First-principles data

Compound & Symmetry & System & Method & Remark & Result \\
\hline
Au4InSi & P-1 & neutral Au vacancy (site 3 of 4), 36-atom cell & PBEsol & - & density of electronic states g(E) within roughly 0.4 eV on either side of the Fermi level 0.321 states/eV per atom \\
V₂Al₃ & C2/m, #12 & neutral Al_V, supercell size: 30 atoms & r2SCAN & - & density of electronic states g(E) within roughly 0.4 eV on either side of the Fermi level 0.440 states/eV per atom \\
A15 Mo3Al & Pm-3n & Pb substituting for Al, 1 in 8 & r2SCAN & - & density of electronic states g(E) within roughly 0.4 eV on either side of the Fermi level 0.453 states/eV per atom \\
Ca₃Pd₂As₄ & C2/m, #12 & - & mTASK & doubtful & density of electronic states g(E) within roughly 0.4 eV on either side of the Fermi level 0.296 states/eV per atom \\
Sn2GeSi & Cm & neutral Sn vacancy (next to 3 Ge and 1 Sn), 24-atom cell & PBEsol & - & density of electronic states g(E) within roughly 0.4 eV on either side of the Fermi level 0.212 states/eV per atom \\
TiRu₃Al₂ & P4/mmm, #123 & neutral Al_Ti, supercell size: 24 atoms & optB88-vdW & - & density of electronic states g(E) within roughly 0.4 eV on either side of the Fermi level 0.666 states/eV per atom \\
YNiGa & Pnma, #62 & neutral Ni_Y, supercell size: 24 atoms & LDA & - & density of electronic states g(E) within roughly 0.4 eV on either side of the Fermi level 0.691 states/eV per atom \\
Au4CuSn3 & P-6m2 & - & HISS & - & density of electronic states g(E) within roughly 0.4 eV on either side of the Fermi level 0.323 states/eV per atom \\
Ba₂CaTaO₆ & C2/m, #12 & - & r2SCAN & - & density of electronic states g(E) within roughly 0.4 eV on either side of the Fermi level 0.861 states/eV per atom \\
Mg₃Rh₂PdIn₃ & P-62m, #189 & - & PBEsol & - & density of electronic states g(E) within roughly 0.4 eV on either side of the Fermi level 0.441 states/eV per atom \\
Ti₃Pt & Pm-3n, #223 & Si_Pt, substitution level 1/8 & PBEsol & - & density of electronic states g(E) within roughly 0.4 eV on either side of the Fermi level 1.171 states/eV per atom \\
Y₂PdGa₇ & P4mm, #99 & neutral Va_Ga (site 5 of 5), supercell size: 30 atoms & HSE06 & - & density of electronic states g(E) within roughly 0.4 eV on either side of the Fermi level 0.244 states/eV per atom \\
Au4Ag2LiCd2 & Cm & - & r2SCAN & - & density of electronic states g(E) within roughly 0.4 eV on either side of the Fermi level 0.258 states/eV per atom; energy of mixing ΔE_mix (reference states: Au₄Ag₂Li₃ and Au₄Ag₂Cd₃, both in space group C2/m) -10.21 meV per atom \\
Ni₄Zn & R-3m, #166 & neutral Va_Ni (next to 12 Ni), supercell size: 35 atoms & r2SCAN & - & density of electronic states g(E) within roughly 0.4 eV on either side of the Fermi level 0.981 states/eV per atom; spin polarisation near the Fermi level -61.58 %; M_tot per cell 16.47 μB; highest spin moment of any atom 0.805 μB \\
Hf₅Te₄ & I4/m, #87 & Pt_Hf (12-fold site), dopant: Pt, 4% & rev-vdW-DF2 & - & density of electronic states g(E) within roughly 0.4 eV on either side of the Fermi level 0.559 states/eV per atom \\
Sr₄BiP₂ & I-42d, #122 & - & HSE03 & - & density of electronic states g(E) within roughly 0.4 eV on either side of the Fermi level 0.672 states/eV per atom; Voigt–Reuss–Hill shear modulus 11.80 GPa; polycrystalline Young's modulus (Hill) 31.63 GPa; elastic constant C11 61.06 GPa; elastic constant C12 22.37 GPa; elastic constant C13 12.47 GPa \\